First-principles data

We ran GGA-PBEsol on the (100) face of Sr4Sb2N (I4/mmm) (7.5 Å film) and found that its surface energy is 0.69 J/m2.
We ran LDA on the (110) face of MgPd8 (I4/mmm) (11.7 Å film) (remark: doubtful: it includes the strain energy of another functional's geometry) and found that its surface energy is 2.06 J/m2.
When the (11-20) face of Ti2RhN (R-3m) (4.4 Å film) is calculated with MACE-MPA-0 (machine-learned potential), the surface energy is 2.28 J/m2.
We ran r²SCAN on the (100) face of CaSc2Zn9 (C2/m) (8.5 Å film) and found that its surface energy is 1.28 J/m2.
When the (100) face of Ca6AgGa5 (Cmmm) (7.7 Å film) is calculated with MACE-MPA-0 (machine-learned potential) (remark: doubtful: the cells may differ in a second way, such as a distortion that only some of them made, so their differences needn't come from the stated change), the surface energy is 0.62 J/m2.
When the (11-20) face of Hf3RhS6 (R-3) (6.1 Å film) is calculated with HSE03 (remark: doubtful: it includes the strain energy of another functional's geometry), the surface energy is 0.59 J/m2.
When the (010) surface of ZrMo3C2N2 (C2/m) (4.4 Å film) is calculated with GGA-PBEsol, the surface energy is 2.86 J/m2.
When the (001) surface of Sr3SeTe2 (Immm) (13.8 Å film) is calculated with HSE, the surface energy is 0.56 J/m2.
When the (100) face of TaVO5 (P4/n) (10.2 Å film) is calculated with WC (remark: doubtful: it includes the strain energy of another functional's geometry), the surface energy is 0.81 J/m2.
When the (11-20) face of RuCo2Ni (P-6m2) (3.8 Å film) is calculated with SevenNet-l3i5 (machine-learned potential), the surface energy is 2.19 J/m2.
When the (010) surface of ZnBi2O4 (C2/m) (3.4 Å film) is calculated with HSE12s+SOC (remark: doubtful: it includes the strain energy of another functional's geometry), the surface energy is 0.34 J/m2.
When the (110) face of Rb2SiF6 (Fm-3m) (5.9 Å film) is calculated with GGA-PBEsol, the surface energy is 0.17 J/m2.
When the (111) face of Cu3Au-type CrPt3 (4.5 Å film) is calculated with HSE (remark: doubtful: it includes the strain energy of another functional's geometry), the surface energy is 1.71 J/m2.
When the (11-20) face of Na2AgAuTe2 (P-6m2) (7.0 Å film) is calculated with r²SCAN, the surface energy is 0.34 J/m2.
When the (110) face of AuCu2Zn (Pmmm) (13.1 Å film) is calculated with HSE (remark: doubtful: it includes the strain energy of another functional's geometry), the surface energy is 0.99 J/m2.
We ran r²SCAN on the (100) face of HfGeTe (P4/nmm) (5.8 Å film) (remark: doubtful: it includes the strain energy of another functional's geometry) and found that its surface energy is 1.33 J/m2.
When the (11-20) face of InBi (P63mc) (7.1 Å film) is calculated with PET-MAD-S 1.6 (machine-learned potential), the surface energy is 0.33 J/m2.
When the (11-20) face of Li4SrBi2 (R-3m) (4.8 Å film) is calculated with PET-MAD-S 1.6 (machine-learned potential), the surface energy is 0.57 J/m2.
We ran MACE-MPA-0 (machine-learned potential) on the (100) face of SrMg2O3 (Immm) (6.7 Å film) and found that its surface energy is 1.17 J/m2.
When the (10-10) surface of CeCuAl (P-62m) (5.9 Å film) is calculated with PBEsol+SOC, the surface energy is 1.46 J/m2.
When the (010) face of Nb3AsP2 (Fdd2) (10.7 Å film) is calculated with BEEF-vdW (remark: doubtful: it includes the strain energy of another functional's geometry), the surface energy is 2.01 J/m2.
When the (001) face of Ag2Cu (P4/nmm) (11.1 Å film) is calculated with GGA-PBEsol, the surface energy is 1.13 J/m2.
When the (001) surface of CuZrF6 (C2/m) (12.4 Å film) is calculated with HSE (remark: doubtful), the surface energy is 0.17 J/m2.
When the (010) face of ordered Mg0.5Cd0.5Te (C2/m) (4.2 Å film) is calculated with r²SCAN, the surface energy is 0.29 J/m2.
When the (11-20) face of AlB3N4 (R3m) (6.7 Å film) is calculated with PET-MAD-S 1.6 (machine-learned potential), the surface energy is 1.43 J/m2.
We ran GGA-PBEsol on the (110) face of AgAlTe2 (Pmn21) (7.9 Å film) (remark: doubtful: this method may have relaxed the cell to another structure than the given one) and found that its surface energy is 0.26 J/m2.
We ran GGA-PBEsol on the (100) face of Ta2WMo8 (C2/m) (15.5 Å film) and found that its surface energy is 3.51 J/m2.
We ran LDA on the (100) face of Zr2FeSi2 (P4/mbm) (9.2 Å film) (remark: doubtful: it includes the strain energy of another functional's geometry) and found that its surface energy is 2.46 J/m2.
We ran vdW-DF2 on the (110) face of Sr3PbTe4 (P4/mmm) (9.8 Å film) (remark: doubtful: it includes the strain energy of another functional's geometry) and found that its surface energy is 0.33 J/m2.
We ran optPBE-vdW on the (010) surface of BaBi2O6 (Fddd) (8.1 Å film) (remark: doubtful: it includes the strain energy of another functional's geometry) and found that its surface energy is 0.79 J/m2.
When the (11-20) face of MgSc4C2S (P-6m2) (8.4 Å film) is calculated with HSE (remark: doubtful: it includes the strain energy of another functional's geometry), the surface energy is 1.54 J/m2.
When the (010) face of BaCu2Si (Pmmn) (13.1 Å film) is calculated with GGA-PBEsol, the surface energy is 1.00 J/m2.